With DFT (r2SCAN), we obtain for TaNbGaC (#187) a mean Ta Bader volume of 13.7 Å^3, a mean Nb Bader volume of 13.7 Å^3, a mean Ga Bader volume of 18.8 Å^3 and a mean C Bader volume of 11.0 Å^3.

With r2SCAN+rVV10, we obtain for La6BiSb3As2 (#12) an As 4s partial density of states at the Fermi level per eV per As atom of 0.00 and an As 4p partial density of states at the Fermi level per eV per As atom of 0.033.

With r2SCAN+rVV10, we obtain for CaSnSb (#129) an imaginary part of the interband dielectric function at 0.5 eV of 4.4, an imaginary part of the interband dielectric function at 0.75 eV of 4.2, an imaginary part of the interband dielectric function at 1 eV of 6.8, an imaginary part of the interband dielectric function at 1.25 eV of 12, an imaginary part of the interband dielectric function at 1.5 eV of 13 and an imaginary part of the interband dielectric function at 2 eV of 10.

With DFT (r2SCAN), we obtain for BaMgPd (#129) a first-neighbor distance r(Mg–Pd) of 2.76 Å and a first-neighbor distance r(Ba–Pd) of 3.38 Å.

With r2SCAN+U, we obtain for CsVO(PO4) (#19) a mean atomic spin moment of vanadium including its induced spin density of 1 Bohr magnetons.

With DFT (r2SCAN), we obtain for CaMnFeP2 (#119) an E_f of -0.8 eV per atom.

Calculations on Ti5CSb3 (P63/mcm) with DFT (r2SCAN) yield an imaginary part of the interband dielectric function at 0.5 eV of 67, an imaginary part of the interband dielectric function at 0.75 eV of 40, an imaginary part of the interband dielectric function at 1 eV of 34, an imaginary part of the interband dielectric function at 1.25 eV of 26, an imaginary part of the interband dielectric function at 1.5 eV of 22 and an imaginary part of the interband dielectric function at 2 eV of 20.

With DFT (r2SCAN), we obtain for Cs5AmO6 (#12) a number of 5p electrons per cesium atom in filled states of 5.9, a barycentre of the filled part of the Cs 5p band referenced to the valence band edge Ev of -8.55 eV, a number of 6d electrons per americium atom in filled states of 1.7, a barycentre of the filled part of the Am 6d band referenced to the valence band edge Ev of -3.28 eV, a number of 5f electrons per americium atom in filled states of 5.7 and a barycentre of the filled part of the Am 5f band referenced to the valence band edge Ev of -2.27 eV.